First-principles data

In5GaSe3S3 in P1, neutral In interstitial, 36-atom cell, from the pure elements / PET-OMat-S+D3(BJ) (machine-learned potential) / formation energy: 1.1 eV
V2W2CN3 in Fmm2, P substituting for N (next to 4 V and 2 W), 1 in 9 / DFT (LDA) (remark: doubtful: it includes the strain energy of another functional's geometry) / substitution energy: 3.4 eV
SrMg8Zn4 in #139 / DFT-r2SCAN / density of states within about 0.4 eV of the Fermi level: 0.376 states/eV per atom
Ti4Co7Ge3Si3 in #160, Au-on-Co substitution (Au_Co) (12-fold site), substitution level 1/14 / DFT-HSE06 (remark: doubtful: the cells may differ in a second way, such as a distortion that only some of them made, so their differences needn't come from the stated change) / substitution energy: 1.6 eV